Calculated properties

Calculations on an O vacancy with added H near the interface of SiO2 on the polar faces of 4H-SiC (0.9 Å into a-SiO2 from interface 1 (a-SiO2 on Si-face (0001) 4H-SiC)) with HSE06 (remark: one site in one model; not checked against measurements) yield a binding energy (positive if bound) relative to a free H atom (charge +1 before and after) of 4.02 eV, a binding energy (positive if bound) relative to a free H atom (Fermi level at the VBM of 4H-SiC) of 3.07 eV and a binding energy (positive if bound) relative to a free H atom (Fermi level at mid-gap of 4H-SiC) of 2.20 eV.

With r2SCAN, we obtain for a Zn atom (neighbours O at 1.90, 1.99 and 1.99 Å; nearest metal Zn at 2.65 Å; 1.78 Å from the defect) at an O vacancy (charge +1; the missing O was bonded to 1 Ga and 3 Zn; nearest metals Zn at 1.8 Å, Zn at 1.9 Å, Zn at 2.6 Å, Ga at 3.0 Å and In at 3.4 Å) in amorphous InGaZnO4 (remark: not checked against measurements; a learned potential made the glass; the isotropic part lacks core polarization; this form is never the stable one in HSE06) an isotropic ⁶⁷Zn hyperfine coupling of 222 MHz, a principal ⁶⁷Zn hyperfine value (smallest in size) of 211 MHz, a principal ⁶⁷Zn hyperfine value (middle in size) of 215 MHz and a principal ⁶⁷Zn hyperfine value (largest in size) of 239 MHz.

With PBEsol ΔSCF on r²SCAN+rVV10 geometries, we obtain for a Si atom (bonded to 4 O) of intact adsorbed Si(OEt)4 on adsorbate-free Ru (0001) facet (θ = 0.99 nm⁻²) (remark: its lab check passed, but had no case like this; the hole is probably overscreened in this small cell) a core-level Si 2p3/2 binding energy (from the Fermi level, calibrated to one measured line) of 103.19 eV.

Calculations on a free-standing [110] nanowire (d = 0.42 nm) of cubic cobalt monosilicide in No. 198 (periodic Co4Si4 cell of 8 atoms, current parallel to the wire, at 300 K) with PBEsol on rescaled r²SCAN geometries (remark: not checked against measurements; partly reconstructed from the ideal cut) yield a ballistic conductance (Fermi level shifted by -0.2 eV) of 0.581 G₀, a ballistic conductance (Fermi level shifted by -0.1 eV) of 0.472 G₀, a ballistic conductance (Fermi level shifted by +0.1 eV) of 0.646 G₀ and a ballistic conductance (Fermi level shifted by +0.2 eV) of 0.972 G₀.